| Compound | Space group | Case | experiment | Functional | Remark | Result |
|---|---|---|---|---|---|---|
| Ru₂GeSn | P4/mmm | (1 1 0) facet, film 8.7 angstroms in thickness | - | v2-sregTM | - | DOS near EF (about ±0.2 eV) 0.554 states/eV per atom |
| RbLiSiF₆ | P312 | Fᵢ⁰, 27 atoms/cell | - | HSE06 | - | calculated max. energy gap near EF 6.846 eV; calculated energy separation between the highest filled and lowest empty states 2.600 eV; net spin magnetic moment per cell 1 μ_B; max. atomic spin moment ms 0.951 μ_B |
| MgCdZnTe3 | - | (010) film, about 9 Å thick (on the ordered crystal's own axes), with Se for the outermost Te | - | PBEsol | - | calculated direct band gap 1.581 eV |
| intermetallic MgRu₂Al₃ | P4/mmm | - | - | LDA | - | DOS near EF (about ±0.2 eV) 0.218 states/eV per atom |
| Ta5W4Pt | P4/mmm | (110) surface, 4.6 Å film | - | SG4 | - | DOS near EF (about ±0.2 eV) 1.126 states/eV per atom |
| double perovskite MgLa₂GeO₆ | - | In(Ge), substituted fraction x = 1/4 | - | PBEsol | - | substitution energy E_sub 3.7 eV |
| intermetallic Pt₆Ni₂Al | C2/m | (0 0 1) facet, film 7.7 angstroms in thickness | - | r2SCAN+rVV10 | - | DOS near EF (about ±0.2 eV) 0.857 states/eV per atom; spin polarisation near the Fermi level -20.79 %; max. atomic spin moment ms 0.990 μ_B |
| potassium calcium hafnium selenide K₂CaHfSe₄ | P2/m | Sb(Ca), substituted fraction x = 1/4 | - | LDA | - | calculated max. energy gap near EF 1.255 eV; calculated energy separation between the highest filled and lowest empty states 0.000 eV |
| intermetallic Mg₂Ta₂Ir₃ | R3̄m | Va(Ir)⁰ (11-fold site), relative to the pure elements, supercell of 28 atoms | - | HSE06 | doubtful: it includes the strain energy of another functional's geometry | formation energy 3.7 eV |
| Cs₂SeF₄Cl₂ | I4/m | (1 0 1) facet, film 5.8 angstroms in thickness | - | PBEsol | - | E_vac − E_VBM 6.1 eV |
| InHS | P-1 | neutral In vacancy, 24-atom cell | - | TASK | doubtful | calculated max. energy gap near EF 1.142 eV |
| intermetallic Nb₈Au | I4/mmm | (1 0 1) facet, film 6.4 angstroms in thickness | - | MS1 | - | DOS near EF (about ±0.2 eV) 1.064 states/eV per atom |
| AgNCO | P2₁/m | Ca(Ag), substituted fraction x = 1/8 | - | DD-RSH-CAM | - | calculated max. energy gap near EF 2.335 eV; calculated energy separation between the highest filled and lowest empty states 2.050 eV; net spin magnetic moment per cell 1 μ_B; max. atomic spin moment ms 0.292 μ_B |
| intermetallic Ag₅Cu₂ | C2/m | - | - | PET-OMAD-S (machine-learned potential) | - | mean atomic volume 15 Å^3/atom |
| intermetallic NiCu₃ | P6̄m2 | - | Cu0.75Ni0.25 (alloy, Fm-3m): band gap = 0 eV (metallic, no gap) | HSE06 | - | calculated Eg 0.0 eV |
| AlTaSe2S2 | P-1 | - | - | OFR2 | - | DOS near EF (about ±0.4 eV) 0.173 states/eV per atom |